Computed values

ScSbSeTe$_{2}$, atomically thin sheet, in-plane ε$_{xx}$ = ε$_{yy}$ = +4%
functional: DFT (LDA)
remark: doubtful
conduction band minimum below the vacuum level: 4.6 eV